DFT results

Q: What does r2SCAN, of the electrons alone, at long wavelengths give for Sn3SeS2 (space group P21/c, no. 14)?
A: The n is 3.438 and the birefringence Δn is 0.195.

Task: estimate the r2SCAN, of the electrons alone, at long wavelengths result for Na11Te4F3 (space group I4mm, no. 107).
Answer: n 1.954 and birefringence Δn 0.041

Task: estimate the r2SCAN, of the electrons alone, at long wavelengths result for NaSnF3 (space group P63mc).
Answer: n 1.544 and birefringence Δn 0.028

Q: What does LDA, of the electrons alone give for RbBO2 (space group Fd-3m, no. 227)?
A: The n is 1.853 and the birefringence Δn is 0.000.

Q: What does r2SCAN, of the electrons alone, at long wavelengths give for KIO3 (space group R3, no. 146)?
A: The n is 1.807 and the birefringence Δn is 0.120.
As measured, KIO3 (triclinic, P1) has a refractive index of 1.7 (single crystal, at 500 nm, least principal value).

Q: What does r2SCAN, of the electrons alone, at long wavelengths give for AgSCN (space group C2/c)?
A: The n is 2.100 and the birefringence Δn is 0.385.

Task: estimate the r2SCAN, of the electrons alone, at long wavelengths result for alpha-TeO2.
Answer: n 2.239 and birefringence Δn 0.141
Measurements on it find a refractive index of 2.26 (at 633 nm) and a size of the birefringence of 0.16 (paratellurite, single crystal, at 589 nm).

Task: estimate the r2SCAN, of the electrons alone, at long wavelengths result for Nd2Ti3O9 (space group Pnma).
Answer: n 2.382 and birefringence Δn 0.101